{"compound": "ordered InP0.4As0.6", "space_group": "Imm2", "system": "(010) in-plane biaxial strain of +1.5%, no out-of-plane cell relaxation", "method": "PBEsol", "strain energy Es [meV atom⁻¹]": 4.528, "mean in-plane stress (negative in compression) [GPa]": 2.011}
{"compound": "ordered Sn0.25Si0.75", "space_group": "P-4m2", "system": "biaxial ε∥ = +2%, (110) plane", "method": "SevenNet-0 (machine-learned potential)", "strain energy Es [meV atom⁻¹]": 5.655, "mean in-plane stress (negative in compression) [GPa]": 1.946}
{"compound": "brucite MgH2O2", "space_group": "P-3m1", "system": "+6.75% shear strain between [0001] and [1-100]", "method": "LDA", "strain energy Es [meV atom⁻¹]": 3.539, "shear stress [GPa]": 2.153}
{"compound": "ferroelectric LiTaO3", "space_group": "R3c", "system": "-1.2% biaxial strain in the (11-20) plane", "method": "PET-OMAD-S (machine-learned potential)", "strain energy Es [meV atom⁻¹]": 2.841, "mean in-plane stress (negative in compression) [GPa]": -3.661}